Calculated properties

With r²SCAN, we obtain for an In atom (bonded to 5 O; 3.15 Å from the defect) at interstitial H (charge +1; as a hydroxyl; nearest metals Ga at 2.5 Å, In at 2.7 Å, In at 2.8 Å, Ga at 3.1 Å and In at 3.1 Å) in InGaZnO4 in the amorphous phase (remark: not checked against measurements; a learned potential made the glass; without the cell's charged background, about 0.2 eV higher per unit of positive charge; with the core hole its sign may differ) an initial-state In 1s core-level binding energy shift relative to the In average in the defect-free film of -0.12 eV and an initial-state indium 1s core-electron binding energy minus that of the same atom without the defect of 0.08 eV.